Simulation summary

Within PBEsol on HSE06 geometries, Cu in an interstitial position paired with a Zn-for-Al substitution in alpha-aluminium oxide (R$\bar{3}$c) (charge +1, spin 1/2, about C1 symmetry, nucleus: O with 3 Al at 1.86 to 2.07 Å, 1 Cu at 1.95 Å and 1 Zn at 2.13 Å, 1.95 Å from the atom with the most spin) (remark: the sign means little, as η is near 1) is found to have a quadrupolar coupling constant χ of oxygen-17 of 2.38 MHz.

Within r²SCAN on HSE06 geometries, Nb on Zr's site next to Y on Zr's site in monoclinic ZrO2 (P21/c) (charge +1, spin 1/2, about C1 symmetry, nucleus: O with 2 Zr at 2.17 to 2.19 Å and 1 Y at 2.36 Å, with the most spin) is found to have a quadrupolar coupling constant χ of oxygen-17 of -12.4 MHz and a N↑ − N↓ in the atom's Voronoi cell of 0.695 electrons.

A Zr-for-Hf substitution paired with a Sc-for-Hf substitution in m-hafnium dioxide (charge 0, spin 1/2, about C1 symmetry, nucleus: O with 3 Hf at 2.03 to 2.16 Å, 2.76 Å from the atom with the most spin) was studied in r²SCAN on HSE06 geometries, where its quadrupolar coupling constant χ of oxygen-17 equals -1.35 MHz and its N↑ − N↓ in the atom's Voronoi cell equals 0.070 electrons.

Al on Y's site next to Si on Y's site in cubic Y2O3 (Ia-3) (charge 0, spin 1/2, on the Y site with 6 O at a mean 2.28 Å and the Y site with 6 O at a mean 2.28 Å, about C1 symmetry, nucleus: O with 1 Si at 1.66 Å and 3 Y at 2.47 to 2.79 Å, 2.72 Å from the atom with the most spin) was studied in r²SCAN on HSE06 geometries (remark: this charge is never the stable one), where its quadrupolar coupling constant χ of oxygen-17 equals -3.79 MHz and its N↑ − N↓ in the atom's Voronoi cell equals 0.049 electrons.